Calculated properties

formula, system, method, remark, result
"SrZrO3 (perovskite, 8 f.u. cell, 1 Cd in place of Sr)", "relaxed to zero stress, space group Pm", r2SCAN+rVV10, not checked against measurements, mean bond length of Sr 2.655 Å; shortest bond of Sr 2.466 Å; effective coordination number of Sr 7.7; largest displacement of Sr from its ideal site 0.21 Å; mean bond length of Cd 2.319 Å; shortest bond of Cd 2.258 Å
"SrTiO3 in the perovskite structure with 1 Na and 1 Nb substituting for Sr and Ti, respectively, per 8 f.u.", "SQS, no configurational averaging, zero stress, space group: Cm", r2SCAN+rVV10, not checked against measurements, mean bond length of Sr 2.723 Å; shortest bond of Sr 2.564 Å; effective coordination number of Sr 11.2; largest displacement of Sr from its ideal site 0.13 Å; mean bond length of Na 2.721 Å; shortest bond of Na 2.460 Å